Computed values

With HSE06@PBE, we obtain for a (100)-oriented surface of Pb2 S1 Se1 [P4/nmm, No. 129] (4.3 Å film) an electron affinity of 3.01 eV.